Simulation summary

PBEsol ΔSCF on r²SCAN+rVV10 geometries run on (101) surface of α-cristobalite SiO2 with a single-silanol density of 4.9 nm⁻², V atom (in C3H8O3V; bonded to 3 O, and to O of the surface) of the adsorbed product of the step O-VO(OiPr)2* + H2O → O-VO(OH)(OiPr)* + iPrOH (earlier: VO(OiPr)3 binds at O-H and loses OiPr as iPrOH), coverage 0.61 × 10¹⁴ cm⁻² (remark: its lab check passed, but had no case like this; its calibration, in a metal, may not carry over; the product may have lower forms; less sure, as electrons probably drifted into a level that the hole pulls down; less sure for a transition metal in a compound) finished: V 2p3/2 core ionization energy (relative to the vacuum level of the surface with no adsorbate, calibrated using one experimental peak) = 522.65 eV
DD-PBE0 on HSE06 geometries run on baddeleyite-type hafnium oxide, C_O-La_Hf pair, charge -2, spin 1/2, on the O site with 4 Hf at a mean 2.20 Å, about C1 symmetry, nucleus: O with 3 Hf at 2.03 to 2.10 Å, 2.84 Å from the atom with the most spin finished: ¹⁷O isotropic hyperfine coupling constant = -5.97 MHz, ¹⁷O anisotropic HFCC A_aniso (A∥ = A_iso + 2A_aniso) = -2.10 MHz, ¹⁷O quadrupolar coupling constant CQ = -0.71 MHz, N↑ − N↓ in the atom's Voronoi cell = 0.015 electrons